First-principles data

Q: What does PBEsol give for ScLuAl2O6 (space group P-6m2)?
A: The cell volume per atom is 11.8 Å³/atom.

Task: estimate the PBEsol result for CoCrBr4 (space group Cmmm).
Answer: cell volume per atom 22.5 Å³/atom